crystal; symmetry; case; functional; result
LiIn3Bi; P4mm, tetragonal; wavelength: 532, thickness: 10; r²SCAN+rVV10; "least plasma energy over polarisations 2.90 eV; ratio of the second-greatest to the greatest of the three principal plasma energies 1; reflectance at 532 nm 88 %; plasmonic quality −ε1/ε2 at 532 nm 3.07; lightness L* 95; redness a* 0.00"
Sb5Te4; C2/m, monoclinic; wavelength: 633, thickness: 10; DFT-PBEsol; "least plasma energy over polarisations 1.86 eV; ratio of the second-greatest to the greatest of the three principal plasma energies 0.37; reflectance at 633 nm 79 %; plasmonic quality −ε1/ε2 at 633 nm 0.91; lightness L* 91; redness a* 0.00"
Hf4CN2S2; P-3m1, trigonal; wavelength: 633, thickness: 10; DFT-PBEsol; "least plasma energy over polarisations 1.45 eV; width of the clear window above the lowest plasmon 0.00 eV; reflectance at 633 nm 44 %; plasmonic quality −ε1/ε2 at 633 nm 0.00; lightness L* 63; redness a* 10"
NaCu2S2; Pnnm, orthorhombic; -; r²SCAN+rVV10; "least plasma energy over polarisations 1.12 eV; share of sunlight that a flat surface absorbs 62 %; plasmonic quality −ε1/ε2 at 633 nm 0.00; reflectance at 633 nm 37 %"
Ca3Hg2; P4/mbm; -; DFT-r2SCAN; "least plasma energy over polarisations 3.90 eV; share of sunlight that a flat surface absorbs 26 %; plasmonic quality −ε1/ε2 at 633 nm 1.51; reflectance at 633 nm 76 %; transmittance of daylight through a film 10 nm thick 46 %"
BaPoI; P4/nmm; -; r²SCAN+rVV10; "least plasma energy over polarisations 0.12 eV; share of sunlight that a flat surface absorbs 46 %; plasmonic quality −ε1/ε2 at 633 nm 0.00; reflectance at 633 nm 64 %"
Sr2W2O3N3; R-3m, rhombohedral; -; DFT-r2SCAN; "least plasma energy over polarisations 3.86 eV; share of sunlight that a flat surface absorbs 56 %; plasmonic quality −ε1/ε2 at 633 nm 0.00; reflectance at 633 nm 19 %"
Li2PbBi; Fm-3m, cubic; -; DFT-r2SCAN; "least plasma energy over polarisations 8.45 eV; share of sunlight that a flat surface absorbs 11 %; plasmonic quality −ε1/ε2 at 300 nm 0.00; reflectance at 300 nm 19 %; transmittance of daylight through a film 10 nm thick 37 %; contrast of the reflectance between polarisations at 300 nm 0 points"
Ta2Nb; I4/mmm; -; DFT-r2SCAN; "least plasma energy over polarisations 7.72 eV; share of sunlight that a flat surface absorbs 32 %; plasmonic quality −ε1/ε2 at 633 nm 0.33; reflectance at 633 nm 49 %; share of daylight that a film 10 nm thick passes 36 %"
KNbO2F; P4/mmm, tetragonal; -; r²SCAN+rVV10; "least plasma energy over polarisations 0.15 eV; share of sunlight that a flat surface absorbs 47 %; plasmonic quality −ε1/ε2 at 633 nm 3.26; reflectance at 633 nm 56 %; transmittance of daylight through a film 10 nm thick 98 %; contrast of the reflectance between polarisations at 633 nm 81 points"
LiAuSn; F-43m; -; DFT-r2SCAN; "least plasma energy over polarisations 7.24 eV; share of sunlight that a flat surface absorbs 20 %; plasmonic quality −ε1/ε2 at 633 nm 2.91; reflectance at 633 nm 86 %; transmittance of daylight through a film 10 nm thick 52 %"
Cu2PdSn; F-43m, cubic; -; r²SCAN+rVV10; "least plasma energy over polarisations 8.18 eV; share of sunlight that a flat surface absorbs 26 %; plasmonic quality −ε1/ε2 at 800 nm 7.37"
cubic perovskite SrNbO3; Pm-3m; -; DFT-r2SCAN; "least plasma energy over polarisations 4.81 eV; share of sunlight that a flat surface absorbs 34 %; transmittance of daylight through a film 200 nm thick 29 %"
CaN2; C2/c, monoclinic; -; r²SCAN+rVV10; "least plasma energy over polarisations 3.13 eV; share of sunlight that a flat surface absorbs 24 %; share of daylight that a film 20 nm thick passes 63 %"
NbSe4; Pccm, orthorhombic; -; DFT-r2SCAN; "least plasma energy over polarisations 0.66 eV; share of sunlight that a flat surface absorbs 75 %; transmittance of daylight through a film 200 nm thick 11 %; reflectance at 633 nm 22 %; plasmonic quality −ε1/ε2 at 633 nm 0.00; contrast of the reflectance between polarisations at 633 nm 10 points"
CaPoI; P4/nmm, tetragonal; -; r²SCAN+rVV10; "least plasma energy over polarisations 0.14 eV; share of sunlight that a flat surface absorbs 44 %; plasmonic quality −ε1/ε2 at 633 nm 0.50; reflectance at 633 nm 66 %"